When a surface In atom (bonded to 3 As, and to O of the adsorbate; 0.2 Å below the adsorbate-free surface's top heavy atom) beside the adsorbed product of the step H2O → OH* + H* (H2O dissociates at a bond to H) on bare InAs(110) surface (at a coverage of 0.64/nm²) is calculated with r²SCAN+rVV10 (remark: the product may have lower forms), the d_min(In–As) is 2.61 angstrom, the maximum In–As bond length is 2.76 angstrom and the In–O(ads) bond length is 2.01 angstrom.